Calculated properties

| formula | symmetry | theory | isotropic aggregate V_S [km/s] | Debye temperature from elastic constants [K] |
|---|---|---|---|---|
| B3CoFe2Mo3 | Amm2, #38 | MACE-MPA-0 (machine-learned potential) | 3.668 | 564.0 |
| In2AlGaP4 | Cm | GFN1-xTB (tight binding) | 2.861 | 330.9 |
| Ga2InN6Sc3 | C2, #5 | PET-OMat-S+D3(BJ) (machine-learned potential) | 4.329 | 645.0 |
| As2In6P3Sb | P31m, #157 | GFN1-xTB (tight binding) | 1.841 | 203.1 |